DFT results

Compound	Case	Functional	Remark	Shortest edge of the pseudocubic cell [Å]	Middle edge of the pseudocubic cell [Å]	Longest edge of the pseudocubic cell [Å]
molybdenum-doped monoclinic ZrO2, S.G. P21/c, cation-site fractions 6.25% Mo and 3.12% compensating vacancies	stress-free, one quasi-random Zr29Mo2O64 cell	r2SCAN+rVV10	not checked against measurements	5.115	5.225	5.256
tetragonal (P42/nmc) Hf0.5Zr0.5O2 with Y on 18.8% of the cation sites and compensating vacancies on 4.69% of the O sites	stress-free, one quasi-random Hf13Zr13Y6O61 cell	r²SCAN	the tetragonal cell is distorted, and is tetragonal only on average; nearer to cubic than to tetragonal	5.139	5.149	5.150